DFT results

Crystal & System & Theory & Remark & Bond-averaged H-Si ICOHP for added H atoms with Si coordination number 1 [eV] & Mean ICOBI per H–Si bond, added H with 1 Si neighbours \\
\hline
adatom–rest-atom Si(111)(2×2) dosed from the pristine state to 3.9 adsorbed HCl per nm² & 1.53 nm² cell & r2SCAN+rVV10 & a rebuilt layer, which a real surface needn't reach; from a provisional projection & -6.18 & 0.94 \\